r2SCAN+rVV10 run on K2NaInI4 (space group P2/m, no. 10) finished: energy separation ΔE to the next valence band = 1.29 eV
r2SCAN run on Co3NiSi4 (space group R3, no. 146) finished: size of the Ni NMR quadrupolar coupling CQ = 2.78 MHz, highest zero-field quadrupole resonance frequency of the Ni nuclei = 1.39 MHz
HSE06 run on K2Ag2PuS4 (space group C2/m) finished: calculated minimum vertical gap between the valence and conduction bands = 1.35 eV
r2SCAN run on Sc2GaP (space group Cmcm) finished: free-carrier plasma energy without interband screening = 3.10 eV, smallest principal Drude plasma energy ħω_p = 1.51 eV, lowest-energy plasmon = 16.17 eV, solar absorptance of an opaque sample = 54 %, daylight transmittance of a 10 nm film = 27 %, bandwidth of hyperbolic dispersion = 0.43 eV